Simulation summary

trigonal W2MoTaN4(11-20) (P3m1), film 5.8 angstroms in thickness / PBEsol / electron work function: 4.29 eV
rhombohedral TaNbCN(11-20) (R3m), film 7.8 angstroms in thickness / PBE / electron work function: 3.95 eV
TiSSe, sheet / r2SCAN / electron work function: 5.50 eV
orthorhombic NiAuSn8(010) (C222), film 11.4 angstroms in thickness / LDA / electron work function: 4.33 eV
RhCoAs (Pnma), (010) surface, 3.8 Å film / PBE / electron work function: 4.68 eV
hexagonal HfN (hafnium nitride) (P63/mmc), (10-10) surface, film 5.4 angstroms in thickness / r2SCAN (remark: doubtful) / electron work function: 4.01 eV; vs expt.: HfN (Fm-3m): work function = 3.7 eV
monoclinic RuNiSi2(100) (P21), film 9.1 angstroms in thickness / PBEsol / electron work function: 4.55 eV
monoclinic PtNiGe2(010) (P21/m), film 5.5 angstroms in thickness / r²SCAN+rVV10 / electron work function: 4.79 eV
orthorhombic PtSi (Pnma), (010) surface, 9.1 Å film / PBEsol / electron work function: 5.01 eV; vs expt.: PtSi (Pnma): work function = 5.4 eV (300 K)
NbTaC2 (P4/mmm), (110) surface, 11.1 Å film / PBEsol / electron work function: 3.70 eV
TiMoN2 (P-6m2), (11-20) surface, 4.3 Å film / PBEsol / electron work function: 3.91 eV
WMoS3Te, substitutional Ta on the W site (TaW) in a sheet, x_Ta = 25% / r2SCAN (remark: doubtful) / electron work function: 5.92 eV